- amorphous InGaZnO4 of low density (5.53 g/cm³), Ga atom (bonded to 4 O at 1.78 to 1.88 Å), defect-free, quenched sample 3: r2SCAN (remark: such values missed their lab check; a learned potential made the glass; the sign means little, as η is near 1) quadrupole coupling C_Q of ⁷¹Ga 23.3 MHz, field-gradient asymmetry η 0.90